Within rev-vdW-DF2, N₂H₄ coadsorbed with acac on Ir(111) (acac preadsorbed at 3.1 nm⁻²) (1.61 nm² cell, acac: acetylacetonate) (remark: the layer rearranges into a higher form than its reference, and a lower one may exist; the layer has a lower arrangement that the search missed; the search may have missed a lower arrangement of the layer) is found to have a minimum bond length from adsorbed-species nitrogen to surface iridium of 2.10 Å, a maximum N–H bond distance in the adsorbate of 1.05 Å and a nitrogen–nitrogen bond length in the adsorbate of 1.47 Å.